Simulation summary

With DFT-PBEsol, we obtain for Ga2SbSe [R-3m] a volume of 22 Å³ per atom.